MnFe3Si4 (space group R3), +0.8% biaxial strain in the (0001) plane | MACE-MPA-0 (machine-learned potential) | energy difference ΔE with respect to the unstrained lattice: 1.564 meV/atom | average in-plane normal stress (+ tensile, − compressive): 2.794 GPa